Simulation summary

Crystal  Symmetry  Functional  θ_D from elastic constants [K]
triclinic LaIn2AuO6  No. 2  GGA-PBEsol  345.5
rhombohedral BeCdZn2S4  No. 160  GGA-PBEsol  339.1
orthorhombic GaAl3N3P  No. 38  vdW-DF2  693.4
hexagonal Li2Sr2PBi  No. 187  GGA-PBEsol  281.3
orthorhombic AgAuCuSbTe4  No. 16  GGA-PBEsol  183.6
tetragonal PbSiS4  No. 82  GGA-PBEsol  174.3
ScInN2  P-3m1  r2SCAN meta-GGA  641.1
rhombohedral Sc2SiS  No. 166  HSE06 hybrid DFT  483.4